Calculated properties

[DFT-r2SCAN] SiO2 on Si(111), Si dangling bond (backed by three Si, a centre of the Pb family) near the interface, 1.1 Å into the Si from interface 1 (remark: one site in one model; one charge is only metastable; the same calculation in HSE06 failed its lab check): Fermi energy relative to the Si VBM at which charge states +1 and 0 are equally stable = -0.09 eV, Fermi energy relative to the Si VBM at which charge states 0 and -1 are equally stable = 0.83 eV
[DFT-r2SCAN] interstitial H near the interfaces of HfO2 over SiO2 on Si(001), 0.2 Å into Si from interface 1, upper Si(001)/SiO2 interface, 2 Si bonds at q = +1, 1 Si bonds at q = -1 (remark: one site in one model; the same calculation in HSE06 missed its lab check): Fermi energy relative to the Si VBM at which charge states +1 and 0 are equally stable = 0.44 eV, Fermi energy relative to the Si VBM at which charge states 0 and -1 are equally stable = 0.68 eV
[HISS] H_i in the interfacial region of Si3N4 on Si(001), d = 4.3 Å from interface 2 into a-Si3N4, bonding: 1 N (q = +1), 1 Si (q = -1) (remark: one site in one model; one charge is only metastable; the same calculation in HSE06 missed its lab check): Fermi energy relative to the Si VBM at which charge states +1 and 0 are equally stable = 3.14 eV, Fermi energy relative to the Si VBM at which charge states 0 and -1 are equally stable = -0.62 eV